Compound  Symmetry  System  Method  Remark  Result
Co$_4$Pd  I4/mmm  -  DFT (PBEsol)  -  spin polarization near the Fermi level -71.27 %; highest spin magnetic moment among all atomic sites 1.708 μB; direction-averaged Drude plasma frequency 6.390 eV; ω$_p$ (basal plane) 6.767 eV; ω$_p$ ∥ c 5.561 eV; ρ × λ (directional average) 5.971 10⁻¹⁶ Ω m²
tetragonal Al4CoCu2Rh  P4/mmm  -  RPBE  -  spin polarization near the Fermi level -18.65 %; highest spin magnetic moment among all atomic sites 0.552 μB
VBiPb$_2$O$_6$  P4/mmm  under an applied pressure of 6 GPa  DFT (PBEsol)  not the ground state  spin polarization near the Fermi level 76.70 %; highest spin magnetic moment among all atomic sites 0.749 μB
SnRu$_2$Sr$_3$O$_9$  P4/mmm  -2% equibiaxial strain in (110)  DFT (PBE)  -  spin polarization near the Fermi level -16.14 %; highest spin magnetic moment among all atomic sites 1.386 μB; strain energy 10.44 meV per atom; mean in-plane stress σ$_∥$ (positive = tensile) -6.381 GPa
Mn$_3$Ba$_2$As$_2$O$_2$  I$\bar{4}$m2  uniaxial [110] strain of -3%  revPBE  doubtful  spin polarization near the Fermi level -55.61 %
VHf$_2$S$_6$  -  atomically thin sheet  DFT (PBEsol)  -  spin polarization near the Fermi level 93.87 %
Fe$_2$BiLaO$_6$  R32  under an applied pressure of 7.5 GPa  DFT (PBEsol)  -  spin polarization near the Fermi level -63.92 %; highest spin magnetic moment among all atomic sites 2.451 μB
Fe2P  P-62m  -  DFT (PBEsol)  doubtful  spin polarization near the Fermi level -43.75 %
CoIrGeSi  Pmm2  -  WC  doubtful  spin polarization near the Fermi level -26.36 %
SnRuBa$_2$O$_6$  P4/mmm  +1% biaxial strain parallel to (001), zero out-of-plane strain  DFT (PBEsol)  doubtful  spin polarization near the Fermi level 4.45 %; highest spin magnetic moment among all atomic sites 0.814 μB
Li4Fe3CoO8  R-3m  -  DFT (PBEsol)  -  spin polarization near the Fermi level 0.79 %; highest spin magnetic moment among all atomic sites 3.579 μB
CuCoFe  P3m1  -  DFT (PBEsol)  doubtful  spin polarization near the Fermi level -37.38 %